When Ti on Si's site with added H near the interface of nitrided SiO2 on the polar faces of 4H-SiC (Si-face 4H-SiC(0001)/nitrided SiO2 interface 1, 3.1 Å on the 4H-SiC side) is calculated with HISS (remark: one site in one model; shallow levels aren't counted; its depth differs with its charge), the stable charge state at the VBM of 4H-SiC is 1 e and the equilibrium defect charge with EF aligned to the bottom of the conduction band of 4H-SiC is -2 e.